1. Pd5RhZr2 (Pbam): r2SCAN CIELAB lightness L* 83, a* value -1, CIELAB yellow-blue coordinate b* -2, colour coordinate C* (CIELAB) 2
2. La2Pt4Zn3Al (P-4m2): r2SCAN CIELAB lightness L* 76, a* value 8, CIELAB yellow-blue coordinate b* 2, colour coordinate C* (CIELAB) 9
3. YFe (P63/mmc): r2SCAN+rVV10 CIELAB lightness L* 75, a* value 0.00, CIELAB yellow-blue coordinate b* 0.00, colour coordinate C* (CIELAB) 0.00
4. Sc3PSe2 (Immm): r2SCAN CIELAB lightness L* 51, a* value 3, CIELAB yellow-blue coordinate b* -10, colour coordinate C* (CIELAB) 10